Calculated properties

Crystal & Space group & System & Method & Mean atomic volume [Å³/atom] \\
\hline
AgInSeTe & I212121 & - & DFT-PBEsol & 30.1 \\
WV$_4$Mn & F-43m, No. 216 & - & DFT-HSE06 & 14.0 \\
tetracobalt nitride (Co$_4$N) & Pm-3m, No. 221 & ε$_{biax}$ = -3% in the (111) plane & DFT-PBEsol & 9.6 \\
SnIn$_2$Ni$_3$ & R32, No. 155 & - & DFT-r2SCAN & 17.2 \\
MoV$_5$ & P-3m1, No. 164 & ε$_{biax}$ = +1.2% in the (0001) plane & r2SCAN+D3(BJ)-ATM & 13.5 \\
InAu$_2$Ca & Fm-3m, No. 225 & - & DFT-PBEsol & 20.6 \\
TiBr$_2$Cl & P1, No. 1 & - & r2SCAN+D3(BJ) & 26.4 \\
CdZnSn2SbP3 & P1 & at 8 GPa & DFT-r2SCAN & 23.5 \\
PbSnIn$_8$ & C2/m, No. 12 & ε$_{biax}$ = -0.8% in the (010) plane & DFT-HSE06 & 27.1 \\
PtCs$_2$Cl$_2$Br$_2$ & Pmm2, No. 25 & ε$_{biax}$ = -1% in the (001) plane & rev-vdW-DF2 & 38.5 \\
Al$_2$GaZnIr$_2$Ti$_3$ & Amm2, No. 38 & - & DFT-PBEsol & 14.9 \\
Al$_2$Cu$_2$Rh & Cm, No. 8 & - & DFT-HSE06 & 13.2 \\
Sn$_2$Ge$_5$Si & P3m1, No. 156 & uniaxially strained by -3% along [0001] & HISS & 24.4 \\
Zn$_3$HgSTe$_3$ & P3m1, No. 156 & ε$_{biax}$ = +0.8% in the (10-10) plane & DFT-r2SCAN & 28.1 \\
IrAlLi$_2$O$_4$ & P2/m, No. 10 & - & vdW-DF-cx & 9.1 \\
PbSnRh$_{10}$ & C2/m, No. 12 & - & DFT-r2SCAN & 14.9 \\